Simulation summary

Formula	Symmetry	Method	Calculated smallest valence-to-conduction band separation at the same k-point [eV]	Calculated band gap with SOC [eV]
NaCu2ThCl8	P-1	DFT-HSE06	1.05	1.05